bare Cu(111), (cyclopentadienyl)tris(dimethylamido)hafnium adsorbed on a full inhibitor layer of pyrrole (bound by pyrrole → C4H4N* + ½ H2; 4.0 per nm²), less one molecule per cell,, 1.48 nm² cell by rev-vdW-DF2//r2SCAN+rVV10 (remark: not checked against measurements) => ΔE_ads for the molecularly adsorbed state (negative = stable) -0.95 eV
clean Ru(0001), tetrakis(ethylmethylamido)hafnium adsorbed on a full inhibitor layer of trimethoxy(propyl)silane (bound by Si(nPr)(OMe)3 → SiC6H15O3* + ½ H2; 1.9 per nm²), 1.57 nm² cell by rev-vdW-DF2//r2SCAN+rVV10 (remark: not checked against measurements) => ΔE_ads for the molecularly adsorbed state (negative = stable) -0.76 eV
clean W(110), MoCl5 adsorbed on a full inhibitor layer of butyltrihydroxysilane (bound by Si(nBu)(OH)3 → SiC4H11O3* + ½ H2; 5.4 per nm²), less one molecule per cell,, 1.48 nm² cell by rev-vdW-DF2//r2SCAN+rVV10 (remark: not checked against measurements; includes a rearrangement of the surface; the adsorbed precursor is ionized, so this holds only at about one per cell; the reference layer relaxed to a lower form) => ΔE_ads for the molecularly adsorbed state (negative = stable) -2.09 eV
amorphous Al2O3 with 7.2 OH per nm², trimethylaluminium adsorbed on a full inhibitor layer of aniline (bound by aniline + OH* → C6H6N* + H2O; 4.5 per nm²), less one molecule per cell,, 1.11 nm² cell by ωB97M-V//r2SCAN+rVV10 (remark: not checked against measurements; one patch of a glass that a learned potential made; the slab has a lower form) => ΔE_ads for the molecularly adsorbed state (negative = stable) -1.10 eV